First-principles data

r2SCAN ΔSCF on r2SCAN+rVV10 geometries predicts that a C atom (in a molecule with no bond to the surface; bonded to 3 H and C; one of 6 alike) of intact adsorbed SiH2(NHtBu)2 on amorphous SiO2 with a surface OH density of 4.1 nm⁻² (coverage = 0.69/nm2) (remark: not checked against measurements; one small patch, and a learned potential made the glass; the surface is metastable, as it has a lower form) has a core-level C 1s binding-energy shift (relative to C bonded to 3 H and C in gaseous SiH2(NHtBu)2) of -0.34 eV, an initial-state part of the C 1s shift (relative to C bonded to 3 H and C in gaseous SiH2(NHtBu)2) of 0.23 eV and a final-state (screening) part of the C 1s shift (relative to C bonded to 3 H and C in gaseous SiH2(NHtBu)2) of -0.57 eV.